First-principles data

At the RPBE//r2SCAN+rVV10 level, the reaction O-AlMeCl* + H2O → O-AlCl(OH)* + CH4 (co-reactant's ligand exchange; following O-H* + AlMe2Cl → O-AlMeCl* + CH4; the grafted Al is bonded to one O and one OH of the surface) on hydroxylated hexagonal La2O3(0001), with 10.0 OH per nm² (1.20 nm² cell) (remark: r2SCAN+rVV10 missed its lab check on barriers; a higher saddle may lie on the way; the barrier may be largely the molecule's release from another site; the saddle covers only a later part of the step) shows an Ea (relative to the adsorbed state) of 1.03 eV and a transition-state energy relative to the separated reactants of 0.75 eV.

According to r2SCAN ΔSCF, an O atom (neighbours Ga at 1.86 Å (which has 4 O), In at 2.09 Å (5 O), In at 2.18 Å (4 O); 2.62 Å from the defect) at an O vacancy holding one H (charge -1; as H on metal; the missing O was bonded to 2 In and 1 Ga; nearest metals In at 1.6 Å, Ga at 1.8 Å, In at 2.5 Å, Ga at 3.1 Å and Ga at 3.3 Å) in amorphous ternary oxide containing indium and gallium in a mole ratio of 1 to 2 (remark: not checked against measurements; a learned potential made the glass; metals trap two of the electrons, and in HSE06 such forms are almost never as stable as charge +1; without the cell's charged background, about 0.2 eV higher per unit of positive charge) has an O 1s core-level shift (CLS) from the mean O binding energy in the pristine film of -0.79 eV.

At the B3LYP-D4/C-PCM level, the third intermediate in the aqueous cleavage of the Si-Si bond of SiHF2-SiH3 (a cluster model of silicon) by HF2⁻ with NH4⁺ (3 further explicit waters, etchant at 1 mol/L, its parts already together, associative path; at this point: with the bond broken and a new group on the center) shows a length of the Si–Si bond to the leaving group of 5.394 Å.

At the LAK + Landauer transport level, magnesium at a Σ7 (321)[-111] symmetrical tilt grain boundary in body-centered cubic molybdenum (substitutional at Mo site, 5.38 solute atoms/nm²) (remark: the same calculation in r2SCAN missed its lab check on pure metals' clean boundaries; the solute changed the boundary's structure; may not be converged) shows a ΔRA relative to the clean boundary of 0.318 fΩ m², a specific resistance of 1.12 fΩ m², a mean electron reflection probability of 56.2 % and a Landauer conductance per unit area of 0.5019 ×10¹⁵ S/m².

At the r2SCAN+rVV10 level, a polar Pca2_1 HfO2(111) slab between the (0001) faces of two ruthenium electrodes shorted together (6 cation planes thick, hcp Ru strained to fit the film, abrupt single-domain model, polarization counted from cubic fluorite, with 1/2 O removed and 1/2 F added for each outermost cation at its top interface, polarized toward the top interface) (remark: not checked against measurements) shows a Φn(top interface) − Φn(stoichiometric top interface) of -0.11 eV.

According to rev-vdW-DF2//r2SCAN+rVV10, the etch step (*N)3SiF + HF(g) + HF(g) → (*N)2SiF2 + *NH + HF(g) (HF breaking the Si-N back bond, with a second HF as the proton's relay) on amorphous Si3N4 slab bearing 4.3 NH2 and 4.3 NH per square nanometer of surface (central Si with r(Si–F) = 1.60 Å and r(Si–N) = 1.73, 1.76, 1.78 Å before reaction, scissile bond 1.78 Å, A_cell = 1.16 nm²) (remark: not checked against measurements; its edge-sharing tetrahedra may be unusually reactive; one patch of a glass that a learned potential made; one site of one small amorphous model; the surface is metastable, as it has a lower form) has an energy of the separated products relative to the separated reactants of -1.83 eV, an energy of reaction from infinitely separated reactants to surface-bound products prior to desorption of -2.26 eV and a desorption energy E_des of the volatile product of 0.42 eV.

According to r2SCAN, oxygen diffusion along the CSL heterointerface of Ir(111) and β-phase Si3N4(0001) (25:3 coincidence cell, rotation angle 30°, Si3N4 strained by 3.2% and 3.2%) (remark: this method missed its lab check; an idealized interface; metastable, as the host can rebuild around the defect; some host atoms leave their sites in the lowest form) has a solute segregation energy from the preferred site in bulk iridium (negative for binding) of -3.92 eV.

According to HISS, the Mg–vacancy complex (MgHf–VO) in hafnium zirconate (Pc) (on the O sublattice with 2 Hf and 1 Zr neighbours, average bond length 2.11 Å, total magnetization 1 μB for q = +1 and 0 μB for q = 0) (remark: one charge is never the lowest (negative U); such barriers missed their lab check, and real ones can be far lower) has an activation barrier for capture of an electron at charge +1, Marcus model of 2.24 eV.